DFT results

r2SCAN+U run on ZnCoSi2O6 in Pbca, no. 61 finished: density-of-states mass of conduction electrons = 22 mₑ, CB effective density of states at room temperature = 2.6e+21 cm^-3, ΔE to next CB (same spin) = 0.00 eV, hole effective mass mh* = 25 mₑ, hole DOS mass mdh = 13 mₑ, effective valence band density of states (300 K) = 1.2e+21 cm^-3
r2SCAN+rVV10 run on Ba2AgAs in R-3m, no. 166 finished: density-of-states mass of conduction electrons = 0.81 mₑ, CB effective density of states at room temperature = 1.8e+19 cm^-3, energy offset of the second conduction band from the first = 0.86 eV, hole effective mass mh* = 2.5 mₑ, hole DOS mass mdh = 7.5 mₑ, effective valence band density of states (300 K) = 5.2e+20 cm^-3
r2SCAN+rVV10 run on C14H18N4O4 in P2_1/c, no. 14 finished: density-of-states mass of conduction electrons = 11 mₑ, CB effective density of states at room temperature = 9e+20 cm^-3, energy offset of the second conduction band from the first = 0.00 eV, hole effective mass mh* = 9.1 mₑ, hole DOS mass mdh = 13 mₑ, effective valence band density of states (300 K) = 1.2e+21 cm^-3
r2SCAN+U+rVV10 run on Cs2KVI6 in C2/m, no. 12 finished: density-of-states mass of conduction electrons = 3.6 mₑ, CB effective density of states at room temperature = 1.7e+20 cm^-3, ΔE to next CB (same spin) = 0.94 eV, energy of the opposite-spin conduction band minimum above the CBM = 1.26 eV, hole effective mass mh* = 1.7 mₑ, hole DOS mass mdh = 3.5 mₑ
r²SCAN run on ZrNiIrAl in F-43m, no. 216 finished: density-of-states mass of conduction electrons = 2.7 mₑ, CB effective density of states at room temperature = 1.1e+20 cm^-3, ΔE to next CB (same spin) = 0.44 eV, hole effective mass mh* = 0.43 mₑ, hole DOS mass mdh = 2.9 mₑ, effective valence band density of states (300 K) = 1.2e+20 cm^-3
r²SCAN run on gadolinium disilicate in P2_1/c, no. 14 finished: density-of-states mass of conduction electrons = 47 mₑ, CB effective density of states at room temperature = 8.1e+21 cm^-3, ΔE to next CB (same spin) = 0.00 eV, hole effective mass mh* = 3.3 mₑ, hole DOS mass mdh = 3.0 mₑ, effective valence band density of states (300 K) = 1.3e+20 cm^-3
r2SCAN+rVV10 run on Cs2Pt3US6 in Fmmm, no. 69 finished: density-of-states mass of conduction electrons = 2.1 mₑ, CB effective density of states at room temperature = 7.7e+19 cm^-3, ΔE to next CB (same spin) = 0.11 eV, energy of the opposite-spin conduction band minimum above the CBM = 0.61 eV, hole effective mass mh* = 6.9 mₑ, hole DOS mass mdh = 2.7 mₑ
r²SCAN run on BeCr2S4 in Fd-3m, no. 227 finished: density-of-states mass of conduction electrons = 0.98 mₑ, CB effective density of states at room temperature = 2.4e+19 cm^-3, ΔE to next CB (same spin) = 0.05 eV, hole effective mass mh* = 4.1 mₑ, hole DOS mass mdh = 9.4 mₑ, effective valence band density of states (300 K) = 7.3e+20 cm^-3